Q: What does r²SCAN on HSE06 geometries give for Ga on Si's site next to interstitial Cu in α-quartz SiO2 (P3221) (charge +1, spin 1/2, about C1 symmetry, nucleus: Cu with 4 O at 1.85 to 2.37 Å, part of the defect and with the most spin)?
A: The net spin within the atom's Voronoi cell is 0.689 electrons.

Task: estimate the r²SCAN+rVV10 on rescaled rev-vdW-DF2 geometries result for Ir in place of one Mo atom 1.4 Å below the Mo(100) surface (remark: the same calculation in rev-vdW-DF2 missed its lab check on pure metals).
Answer: E_sub (Ir replacing Mo, solid Ir and Mo as references) 0.20 eV and energy of the impurity at this site relative to the same kind of site 4.6 Å deep (negative means more stable here) 0.16 eV

Q: What does r²SCAN+rVV10 give for a shorted capacitor of tetragonal (P4mm) BaTiO3 (001) between Pt(001) electrodes (17 cation planes thick, ending in BaO, fcc Pt strained to fit the film, abrupt single-domain model, with Pb in place of all the outermost cations at its top interface, polarized toward the top interface, planes counted from the interface that the polarization points away from) (remark: not checked against measurements)?
A: The out-of-plane polar offset Δz(cation–anion) at cation plane 7 is 0.12 Å, the out-of-plane polar offset Δz(cation–anion) at cation plane 8 is 0.14 Å, the out-of-plane polar offset Δz(cation–anion) at cation plane 9 is 0.12 Å, the out-of-plane polar offset Δz(cation–anion) at cation plane 10 is 0.13 Å, the out-of-plane polar offset Δz(cation–anion) at cation plane 11 is 0.12 Å and the out-of-plane polar offset Δz(cation–anion) at cation plane 12 is 0.13 Å.

Q: What does r2SCAN meta-GGA give for elemental ruthenium (Fm-3m) (in biaxial tension in (111), equal strains in the plane, free along its normal) (remark: run without spin, though a magnetic state lies lower at the highest stress)?
A: The out-of-plane strain at 0.8% biaxial strain is -0.4 % and the out-of-plane strain at 2% biaxial strain is -0.9 %.

Q: What does DFT-LDA give for Mn in the Cu (fcc) Σ27 (115)[1-10] symmetric tilt grain boundary (substituting for Cu, 1.0 solute atoms per nm²) (remark: may depend on the cell's size)?
A: The magnetic moment of the Mn solute is 3.61 μ_B.

Task: estimate the ωB97M-V//ωB97X-D3(BJ) result for the gas-phase abstraction Ru(cod)(CO)3 + H → Ru(cyclo[CH2CH2CHCHCH2CHCHCH])(CO)3 + H2 (cod: 1,5-cyclooctadiene) (remark: this method missed its lab check on activation energies).
Answer: activation enthalpy at 298 K relative to the separated reactants on the doublet surface 13.5 kJ/mol

Q: What does r²SCAN + T-matrix and Boltzmann transport give for the Na interstitial (Na_i) in c-diindium trioxide (charge +1, no free-carrier scattering, 1e20 defects/cm³) (remark: this method missed its lab check on dopants that give free carriers; the defect's scattering is probably a little low)?
A: The lattice contribution to thermal conductivity at 300 K including boundary scattering with Lb = 20 nm is 3.51 W/(m K), the lattice contribution to thermal conductivity at 300 K including boundary scattering with Lb = 100 nm is 5.81 W/(m K) and the lattice contribution to thermal conductivity at 300 K including boundary scattering with Lb = 1000 nm is 9.81 W/(m K).

Task: estimate the r²SCAN+rVV10//rev-vdW-DF2 result for the reaction H2O2* → 2 OH* on Ir(111) precovered with 1.9 (EtCp) per nm² (1.61 nm² cell) (remark: the same calculation in rev-vdW-DF2 missed its lab check on clean surfaces' barriers).
Answer: activation energy from the adsorbed reactant 0.06 eV and reverse barrier referenced to the products adsorbed separately 2.69 eV

Task: estimate the r2SCAN meta-GGA result for an O vacancy in amorphous Ga-Sn oxide (Ga:Sn = 1:1) (mean over sites) (remark: a learned potential made the glass; not checked against measurements).
Answer: minimum single-hop barrier for vacancy migration, q = +2 0.69 eV

Task: estimate the r²SCAN+rVV10 result for the etch step (*Si)2SiI2 → the surface without it + SiI2(g) (SiI2 leaving; once the site has reacted with 1 HI) on hydrogen-terminated silicon (111) with one Si-H bond per top-layer atom (1.15 nm² cell) (remark: the saddle may be that of another motion).
Answer: Si-Si distance at the transition state (a bond that the reaction breaks, shorter of two) 3.42 Å and Si-Si distance at the transition state (a bond that the reaction breaks, longer of two) 4.18 Å

Q: What does r2SCAN meta-GGA give for an O atom (bonded to 1 In and 2 Ga; 2.57 Å from the defect) at interstitial H (charge -1; as a hydroxyl; nearest metals Ga at 2.5 Å, In at 2.6 Å, In at 2.7 Å, Zn at 2.8 Å and In at 2.8 Å) in amorphous In-Ga-Zn oxide (In:Ga:Zn = 3:1:1) (remark: such values missed their lab check; a learned potential made the glass; it may ionize in a larger cell; metals trap two of the electrons, and in HSE06 such forms are almost never as stable as charge +1)?
A: The oxygen-17 quadrupolar coupling C_Q is 4.63 MHz and the electric-field-gradient (EFG) asymmetry η is 0.18.

Task: estimate the rev-vdW-DF2 result for splitting of SiIOCH(CH3)2* into CH3CH(CH3)O* + SiI* on the mixed silicon/titanium-terminated Ti5Si3(0001) surface (remark: not checked against measurements; the program warned about an electronic state).
Answer: energy of reaction with all species adsorbed separately -0.75 eV

Q: What does transition-state theory with Eckart tunneling on ωB97M-V//ωB97X-D3(BJ) give for the gas-phase ligand exchange W(CH3)3F3 + Al(CH3)3 → W(CH3)4F2 + Al(CH3)2F (remark: not checked against measurements; overstated, as the saddle lies below the reactants)?
A: The log10 per-collision reaction probability (HPL, 100 °C) is -0.8, the log10 per-collision reaction probability (HPL, 200 °C) is -2.0, the log10 per-collision reaction probability (HPL, 300 °C) is -2.8 and the log10 per-collision reaction probability (HPL, 400 °C) is -3.4.

Task: estimate the HSE06 on r²SCAN+rVV10 geometries result for a PtSSe (S-Pt-Se from the bottom) on HfS2 bilayer in AbC AbC stacking (sites lettered from the bottom, anions in capitals, strained to a common lattice) (remark: not checked against measurements).
Answer: E_VBM relative to the top-surface vacuum level, at k = Γ + 0.24(K − Γ) -5.937 eV, proportion of the valence-band-edge state localised in layer 1 from the bottom 20 %, proportion of the valence-band-edge state localised in layer 2 from the bottom 80 %, conduction band minimum at M relative to the top vacuum level -4.311 eV, fraction of the CBM state localized on layer 1 from the bottom 100 % and fraction of the CBM state localized on layer 2 from the bottom 0.00 %

Q: What does ωB97M-V//ωB97X-D3(BJ) give for the gas-phase dissociation NbCl5(OMe2)⁻ → NbCl5⁻ + Me2O (remark: not checked against measurements)?
A: The ΔE_diss(0 K) is 0.53 eV.

Q: What does PW6B95-D3(BJ)//ωB97X-D3(BJ) give for gaseous Rh(CH3S)Cl2 (remark: the singlet is spin-contaminated, so the true gap may be twice this)?
A: The spin-state splitting (singlet minus triplet) is 17.0 kJ/mol.